Computed values

r2SCAN gives rubidium tetraperoxotantalate (I-42m, tetragonal) an electronic permittivity by r2SCAN of 2.61.